At the r2SCAN+D3(BJ) level, neutral $\mathrm{V_{Ga}}$ (site 6 of 6) in ordered GaTe$_{0.5}$Se$_{0.5}$ [P3m1, No. 156] (supercell size: 36 atoms) shows an average outward displacement of the defect's nearest neighbors of -0.644 Å and a maximum atomic displacement in the host lattice of 1.617 Å.

According to HSE06, a neutral H vacancy in Ba4N2HBr [R-3m] (32-atom cell) has an average outward displacement of the defect's nearest neighbors of 0.040 Å and a maximum atomic displacement in the host lattice of 0.042 Å.

At the r2SCAN level, neutral $\mathrm{V_{P}}$ (site 1 of 3) in ordered In$_{0.875}$Ga$_{0.125}$P$_{0.375}$As$_{0.625}$ [P1, No. 1] (supercell size: 32 atoms) shows an average outward displacement of the defect's nearest neighbors of -0.184 Å and a maximum atomic displacement in the host lattice of 0.610 Å.

According to r2SCAN, neutral $\mathrm{V_{Pd}}$ (next to 7 Ag, 1 Mg and 4 Pd) in MgPd$_6$Ag$_5$ [C2/m, No. 12] (supercell size: 36 atoms) has an average outward displacement of the defect's nearest neighbors of -0.028 Å and a maximum atomic displacement in the host lattice of 0.064 Å.

At the r2SCAN level, a neutral Ru vacancy in RuPtNi2Al4 [P4mm] (32-atom cell) shows an average outward displacement of the defect's nearest neighbors of -0.013 Å and a maximum atomic displacement in the host lattice of 0.040 Å.

At the r2SCAN level, neutral $\mathrm{V_{Cu}}$ (next to 9 Al and 3 Mo) in ordered W$_{0.5}$Mo$_{0.5}$CuAl$_4$ [P312, No. 149] (supercell size: 36 atoms) shows an average outward displacement of the defect's nearest neighbors of 0.002 Å and a maximum atomic displacement in the host lattice of 0.108 Å.

According to r2SCAN, a neutral Ni vacancy in YHfNi [P4/nmm] (24-atom cell) has an average outward displacement of the defect's nearest neighbors of -0.062 Å and a maximum atomic displacement in the host lattice of 0.185 Å.

At the r2SCAN level, neutral $\mathrm{Fe_{Ni}}$ in FePtNi$_2$ [P4/mmm, No. 123] (supercell size: 32 atoms) shows an average outward displacement of the defect's nearest neighbors of 0.012 Å and a maximum atomic displacement in the host lattice of 0.020 Å.

According to r2SCAN, neutral $\mathrm{V_{Cs}}$ in vacancy-ordered double perovskite cesium hexachlorozirconate (supercell size: 36 atoms) has an average outward displacement of the defect's nearest neighbors of 0.043 Å and a maximum atomic displacement in the host lattice of 0.043 Å.

According to r2SCAN, a neutral O vacancy (site 1 of 4) in CoP2O7 [C2] (30-atom cell) has an average outward displacement of the defect's nearest neighbors of 1.005 Å and a maximum atomic displacement in the host lattice of 1.056 Å.

At the HSE06 level, neutral $\mathrm{V_{S}}$ (site 4 of 4) in MgCd$_5$S$_4$Te$_2$ [P3m1, No. 156] (supercell size: 36 atoms) shows an average outward displacement of the defect's nearest neighbors of -0.202 Å and a maximum atomic displacement in the host lattice of 0.649 Å.

According to r2SCAN, neutral $\mathrm{Al_{Ge}}$ in Ni$_9$AlGe$_2$ [P4/mmm, No. 123] (supercell size: 48 atoms) has an average outward displacement of the defect's nearest neighbors of -0.001 Å and a maximum atomic displacement in the host lattice of 0.020 Å.